Calculated properties

Crystal; Symmetry; System; Functional; Surface energy [J/m²]
Zr4TlC2; P6_3/mmc, #194; (10-11) surface; r²SCAN; 1.93
Fe5Pt4Au; P4/m, #83; (110) surface; r²SCAN; 2.12